DFT results

With r2SCAN meta-GGA, we obtain for a 2D sheet of cadmium fluoride a mean in-plane stiffness (2D Young's modulus) of 41.20 N/m. Calculations on Ag$_{2}$Ni$_{2}$Si$_{2}$O$_{7}$ in Ama2 with PBE+U yield a lattice parameter a of 13.71 Å, a cell parameter along the b axis of 9.759 Å and a c-axis length of 5.088 Å. With PBE+D3(BJ), we obtain for VSnS$_{4}$ in P3m1 a lattice parameter a of 3.471 Å, a c-axis length of 11.41 Å, a density of 4.155 g/cc, an average nearest-neighbor distance of 2.469 Å, a minimum first-shell distance around S of 2.405 Å and a maximum first-shell S–neighbour separation r$_{max}$ of 2.532 Å. Calculations on fluorite calcium fluoride ((001) in-plane biaxial strain of +2.4%, no out-of-plane cell relaxation) with DFT (PBEsol) yield an average nearest-neighbor distance of 2.384 Å, a minimum first-shell distance around Ca of 2.384 Å and a maximum first-shell Ca–neighbour separation r$_{max}$ of 2.384 Å. Calculations on lutetium hexaboride in Pm$\bar{3}$m with WC yield a density of electronic states g(E) within roughly 0.2 eV on either side of the Fermi level of 0.117 states/eV per atom. With DFT (PBEsol), we obtain for ScGa$_{3}$O$_{6}$ in Cm (remark: doubtful) a density of 5.490 g/cc, a lattice parameter a of 11.14 Å, a c-axis length of 6.469 Å and a conventional unit cell angle β of 105.8 °. Calculations on ScTaZnAs in Pmmn with r2SCAN meta-GGA yield an average volume per atom of 18.7 Å3/atom. With rev-vdW-DF2, we obtain for GeNbCSn in R3m an average volume per atom of 19.5 Å3/atom.